| compound | symmetry | case | method | remark | result | experimental value |
|---|---|---|---|---|---|---|
| orthorhombic calcium chloride(010) | Pnnm, orthorhombic | film 16.0 angstroms in thickness | PBEsol | - | surface energy per unit area 0.3 J m⁻² | - |
| ilmenite-type LiNbO3 | R-3 | (0001) surface, 18.9 Å film | PBEsol | - | ionization potential 6.8 eV | - |
| BeCo<sub>2</sub>Si (beryllium cobalt silicide) | Fm-3m, cubic | (110) surface plane, film 9.4 angstroms in thickness | LDA | - | N(E) within ~0.2 eV of E<sub>F</sub> 0.547 states/eV per atom | - |
| TaTiO<sub>4</sub> (tantalum titanium oxide) | Cmmm, orthorhombic | - | PBE | - | formation energy from the elements -2.9 eV/atom | - |
| BaPtP | P213 | Te substituting for P, 1 in 8 | PBE | - | ΔE<sub>sub</sub> 0.4 eV | - |
| ordered ZnS<sub>0.5</sub>Se<sub>0.5</sub> | R3m, rhombohedral | Cd incorporated on the Zn sublattice (Cd<sub>Zn</sub>) (next to 3 S and 1 Se), 1 of 14 replaced | HSE06@PBE | - | theoretical largest energy gap near the Fermi level 2.534 eV; theoretical ε(lowest unoccupied) − ε(highest occupied) 2.534 eV | - |
| SnPb3C2Ge2 | P3m1 | - | PBE | - | mean atomic volume 25 Å³ per atom | - |
| Zr<sub>3</sub>C<sub>2</sub> (zirconium carbide) | R-3c, rhombohedral | (0001) surface plane, film 5.4 angstroms in thickness | r²SCAN | - | theoretical energy gap 0.0 eV | - |
| nickel monoboride(001) | Cmcm, orthorhombic | film 7.4 angstroms in thickness | PBEsol | - | N(E) within ~0.2 eV of E<sub>F</sub> 0.337 states/eV per atom | - |
| TiWO5 | Pmn21 | (100) surface, 7.6 Å film | r²SCAN | - | CBM depth below vacuum 4.8 eV | - |
| silver | - | film with its surfaces parallel to the (0001) planes, approx. thickness 7 Å, In instead of the outermost Ag | PBEsol+D3(BJ) | doubtful | N(E) within ~0.2 eV of E<sub>F</sub> 0.298 states/eV per atom | - |
| InAlN2 | Pna21 | (100) surface, 11.4 Å film | LDA | doubtful: it includes the strain energy of another functional's geometry | surface energy per unit area 2.0 J m⁻² | - |
| Cd2Zn5STe6 | R3m | - | PET-OMat-S (machine-learned potential) | - | formation energy from the elements -0.5 eV/atom | - |
| Ge<sub>2</sub>CO<sub>2</sub> | I-4m2, tetragonal | ultrathin sheet, 3-layer slab | PBEsol+D3(BJ) | - | CBM depth below vacuum 5.9 eV | - |
| ordered Hf<sub>0.5</sub>Zr<sub>0.5</sub>N(110) | P4/mmm, tetragonal | film 11.3 angstroms in thickness | PBEsol | - | work function Φ 2.4 eV | - |
| PbTiTe3 | R3m | sheet, 2 layers | rev-vdW-DF2 | - | average nearest-neighbor distance ⟨d<sub>NN</sub>⟩ 2.876 angstrom; vertical distance between the top and bottom atoms 18.96 angstrom; mean spacing of neighbouring layers 10.98 angstrom | - |
| BiSbTe<sub>3</sub> | - | neutral Bi on the Sb site (Bi<sub>Sb</sub>) in a sheet, 20-site supercell | LDA | - | ionization potential 5.3 eV | - |
| 2H-gallium(II) sulfide | - | - | PBE+D3(BJ) | - | formation energy from the elements -0.7 eV/atom | formation enthalpy -194.1 kJ/mol (298 K) |
| La<sub>2</sub>AuCuSe<sub>4</sub> (lanthanum gold copper selenide) | Pma2, orthorhombic | - | SevenNet-0 (machine-learned potential) | - | formation energy from the elements -1.3 eV/atom | - |
| SnPb<sub>4</sub>Se<sub>4</sub>Te(11-20) | R3m, rhombohedral | film 4.3 angstroms in thickness | PBE | doubtful: it includes the strain energy of another functional's geometry | surface energy per unit area 0.2 J m⁻² | - |
| BaSr3 | Fm-3m | - | PET-MAD-S 1.6 (machine-learned potential) | - | bulk elastic modulus 11 GPa | - |
| ordered AlSe<sub>0.5</sub>S<sub>0.5</sub> | P-6m2, hexagonal | P incorporated on the S sublattice (P<sub>S</sub>), 1 of 8 replaced | r2SCAN+D3(BJ) | doubtful | total spin magnetic moment of the cell 1 Bohr magnetons | - |
| Al<sub>4</sub>GaAs<sub>3</sub>Sb<sub>2</sub> | Cm, monoclinic | Pb incorporated on the Al sublattice (Pb<sub>Al</sub>) (next to 3 As and 1 Sb), 1 of 12 replaced | r²SCAN | - | unit-cell parameter a 7.263 angstrom; cell length b 20.85 angstrom; lattice constant c 4.213 angstrom; average distance from the dopant site to its 4 nearest neighbors 2.829 angstrom; change in cell volume per atom 2.689 % | - |
| ordered NiGe<sub>0.5</sub>Si<sub>0.5</sub> | P2<sub>1</sub>/m, monoclinic | - | PBE | - | N(E) within ~0.2 eV of E<sub>F</sub> 0.291 states/eV per atom | - |